DD-r²SCAN + one-dimensional multiphonon theory with HSE06 coupling gives the H interstitial next to substitutional As on the Si site (H_i–As_Si) in alpha-quartz silica (net magnetization 0 μB (q = +2), 1 μB (q = +1)) (remark: it has rearranged away from the named sites; one charge is never the lowest (negative U); the pair isn't bound at some charges; one vibration describes it poorly; other routes probably dominate; depends on where the coupling is taken; such values missed their lab check badly, and real capture can be far faster) a direct nonradiative multiphonon electron capture cross section at room temperature, initial charge state +2 of 6.5e-22 cm². r2SCAN predicts that an O atom (bonded to 1 In, 1 Ga and 2 Zn; 2.61 Å from the defect) at interstitial H (charge -1; as H on metal; nearest metals In at 1.7 Å, Ga at 1.9 Å, Zn at 2.9 Å, Ga at 3.0 Å and Ga at 3.2 Å) in amorphous 3:1:2 indium-gallium-zinc oxide (remark: such values missed their lab check; a learned potential made the glass; usually not the lowest form at this charge) has an oxygen-17 quadrupolar coupling C_Q of -2.91 MHz and a quadrupolar asymmetry of 0.41.